Simulation summary

Crystal & Space group & System & Method & Remark & Result \\
\hline
triclinic AlGa3Na4O8 & No. 1 & in the Cu4AlGa3O8 lattice & r2SCAN & doubtful & hole mass (harmonic mean over directions) 4.485 m_e \\
MgB2GeO6 & R-3 & - & PBEsol & - & hole mass (harmonic mean over directions) 1.407 m_e; shear modulus (Hill average) 100.3 GPa; Young's modulus (Hill average) 249.3 GPa; elastic constant C11 392.5 GPa; elastic constant C12 110.4 GPa \\
triclinic C51H33Cl3O4S4 & No. 1 & pressurized to 2 GPa & LMBJ & - & hole mass (harmonic mean over directions) 4.275 m_e \\
1T-Sc2CCl2 & P-3m1 & - & r2SCAN+D3(BJ) & - & hole mass (harmonic mean over directions) 1.022 m_e \\
triclinic C10H6Cl2N2S2 & No. 2 & - & rVV10 & doubtful & hole mass (harmonic mean over directions) 6.330 m_e \\
monoclinic CdCs2Se3SnTe & No. 4 & - & r2SCAN & - & hole mass (harmonic mean over directions) 0.773 m_e; energy relative to the Cm order -2.324 meV/atom \\
triclinic C7H6N4Se3 & No. 2 & - & r2SCAN+D4 & doubtful & hole mass (harmonic mean over directions) 4.272 m_e \\
tetragonal BiGaPt2Zr2 & No. 122 & +2% (110) biaxial strain & PBEsol & - & hole mass (harmonic mean over directions) 0.418 m_e; energy relative to the unstrained cell 11.27 meV/atom; mean in-plane stress, positive in tension 4.160 GPa \\
triclinic C34H20F4O2 & No. 2 & pressurized to 3 GPa & r2SCAN+rVV10 & doubtful & hole mass (harmonic mean over directions) 1.340 m_e \\
hexagonal CdPbSe2 & No. 186 & -1.5% uniaxial strain parallel to [11-20] & GLLB-SC & - & hole mass (harmonic mean over directions) 1.286 m_e \\
Ne & Im-3m & +3% biaxial strain in the (001) plane, other dimensions held & rVV10 & doubtful: two programs disagree under rVV10 & hole mass (harmonic mean over directions) 5.426 m_e; energy relative to the unstrained cell -1.877 meV/atom \\
triclinic N4S3SeSr10 & No. 1 & -3% equibiaxial strain in (010), other strain components zero & MS0 & - & hole mass (harmonic mean over directions) 2.092 m_e \\